formula & space group & theory & result \\
\hline
Ac2GeTe & R-3m & r2SCAN+rVV10 & EFG tensor eigenvalue Vzz for Te -1.01 ×10²¹ V/m²; Te quadrupolar asymmetry parameter ηQ 0.00 \\
Au2ZnSn & P21/m & r2SCAN & unscreened intraband plasma energy 7.53 eV; lowest principal unscreened plasma frequency 6.82 eV; ħω of the lowest plasmon 10.56 eV; plasmonic figure of merit −ε′/ε″ at 633 nm 1.6; solar absorptance αs (opaque) 18 %; daylight transmission at 10 nm thickness 21 % \\
Cr4Mn2Ga3C3 & C2/c & r2SCAN & mean net atomic charge of Cr from Bader analysis 1.00 e; mean net atomic charge of Mn from Bader analysis 0.82 e; mean net atomic charge of Ga from Bader analysis -0.36 e; mean net atomic charge of C from Bader analysis -1.51 e \\
Ga2(HPO3)3·4H2O & P21 & r2SCAN & K0 30 GPa \\